DFT results

According to r²SCAN, CdP2Pb (I-42d) has a shear modulus (Hill average) of 26.36 GPa, a Young's modulus (Hill average) of 68.39 GPa, an elastic constant C11 of 77.83 GPa, an elastic constant C12 of 45.61 GPa, an elastic constant C13 of 45.18 GPa and an elastic constant C33 of 78.30 GPa.

According to r2SCAN+rVV10, a substitutional silicon impurity at the selenium site (Si_Se) in wurtzite magnesium selenide (P6_3mc) (sublattice concentration 1/36) (remark: doubtful: it includes the strain energy of another functional's geometry) has a substitution energy of 5.8 eV.

According to rev-vdW-DF2, Mo2NbS7SeTa (Cm) has a density of states within about 0.4 eV of the Fermi level of 0.516 states/eV per atom and an energy of mixing from Ta2Mo2S7Se and Nb2Mo2S7Se in the Cm structure of 0.824 meV/atom.

According to GGA-PBEsol, AlAu2SrZn (F222) has a density of states within about 0.4 eV of the Fermi level of 0.468 states/eV per atom.

At the r²SCAN level, Al2Nb3 (P4/mbm) shows a volume of 17 Å³ per atom.

According to LDA, a neutral boron antisite on the manganese site (B_Mn) in B4MnTa (P6/mmm) (48-atom simulation cell, with respect to the elemental phases) (remark: doubtful: it includes the strain energy of another functional's geometry) has a defect formation energy of 3.7 eV.

At the r2SCAN+rVV10 level, a neutral lead antisite on the tellurium site (Pb_Te) (site 1 of 2) in CdPb3SeTe3 (Pmmm) (periodic cell with 32 atoms) (remark: doubtful: the moment doesn't fit the electron count, so bands are partly filled on this k-mesh) shows a net spin moment of the cell of 0.990 μB and a largest spin moment on one atom of 0.190 μB.

According to GGA-PBEsol, Ge6HfNi6 (P6/mmm) has a lowest optical phonon at the zone centre (negative if imaginary) of -55.95 cm⁻¹.